Compound, Symmetry, System, Method, Remark, Result, measured
Ni8CuSn2Sb, No. 8, "neutral Sb_Cu, 48-atom cell", DFT-r2SCAN, -, average outward relaxation of the first-neighbor shell around the defect 0.070 Å; displacement d_max of the most displaced host atom 0.271 Å, -
D022 niobium trialuminide, No. 139, "Zn_Nb, 1 in 9", DFT-HSE06, -, D(E) averaged from about 0.4 eV below to about 0.4 eV above EF 0.153 states/eV per atom, -
AsP3, -, "Se substituting for As in a sheet, 1 in 12", r2SCAN+rVV10, -, calculated width of the largest electronic gap close to EF 0.992 eV; calculated gap between the highest occupied and lowest unoccupied levels 0.992 eV, -
hexagonal gallium sesquisulfide, No. 169, -, BEEF-vdW, -, calculated width of the largest electronic gap close to EF 1.926 eV; calculated gap between the highest occupied and lowest unoccupied levels 1.926 eV, "Ga2S3 (α, monoclinic, Cc): optical gap = 3.44 eV"
Hf2Au3(100) slab, No. 129, 7.0 Å film, DFT-PBEsol, -, D(E) averaged from about 0.2 eV below to about 0.2 eV above EF 0.647 states/eV per atom, -
RuAl2, No. 139, "Ag_Al, 1 in 18", DFT-HSE06, doubtful: it includes the strain energy of another functional's geometry, ΔE_sub 2.52 eV, -
Ga4AlIn3As6Sb2, No. 8, -, DFT-PBEsol, -, mixing energy relative to Ga2Al2As3Sb and Ga2In2As3Sb in the Cmm2 structure 5.232 meV/atom, -
cobalt distannide, No. 140, "Bi_Co, 1 in 8", PBEsol+DMFT, -, maximum long-time d-shell magnetic moment in the paramagnetic phase 0.290 μB; largest instantaneous d-shell magnetic moment 1.438 μB, -
kesterite Cu2ZnGeTe4, -, "Zr_Zn, 1 in 4", TM, doubtful: it includes the strain energy of another functional's geometry, ΔE_sub 0.35 eV, -
CaMnOS, Cmc21, "(100) surface, 3.7 Å film", DFT-PBEsol, not the ground state, magnetization M 1.25 μ_B/atom, -
Mg2ZrTi, -, "thin film exposing the (110) face, about 8 Å thick, with Ag for the outermost Mg", DFT-r2SCAN, -, magnetization M 0.27 μ_B/atom, -
Ga2AlN2P, No. 186, -, PET-MAD-S 1.6 (machine-learned potential), -, elastic tensor component C44 69.37 GPa; Hill-averaged Poisson ratio 0.278; Vickers hardness (empirical model) 11.19 GPa, -
half-Heusler ZrNiGe, -, -, PBEsol+DMFT, -, maximum long-time d-shell magnetic moment in the paramagnetic phase 0.000 μB; largest instantaneous d-shell magnetic moment 1.016 μB, -
In3Al3P4As2, P3m1, "neutral In vacancy (site 1 of 3), 36-atom cell", DFT (LDA), doubtful, net spin magnetic moment per cell 0.001 μB; maximum local spin moment 0.000 μB, -
TiWSi, Pnma, "(100) surface, 10.0 Å film", DFT-r2SCAN, -, work function Φ 3.27 eV, -
Ni3Cu2Ga, No. 65, -, DFT-PBEsol, -, Debye temperature (elastic) 409.9 K, -